With PBEsol, we obtain for the indium gallium phosphide InGa2P3 in Cmc2_1 (-1.2% biaxial strain in the (100) plane) (remark: doubtful) a mean clamped-ion dielectric constant of 10.53 and a long-wavelength index of refraction (isotropic average) of 3.246. With PBEsol, we obtain for Ru2W3C2N3 in P-6m2 a lowest optical phonon frequency at Γ (imaginary shown as negative) of -151.6 cm-1. Calculations on the Ag-Pd-Al compound AgPd5Al4 in P4/mmm with r2SCAN yield a ρ(300 K) of 8 micro-ohm cm. Calculations on Al2SiTe in I-42d (+2.25% shear strain between [001] and [100]) with HSE06 yield a lowest optical phonon frequency at Γ (imaginary shown as negative) of 80.02 cm-1.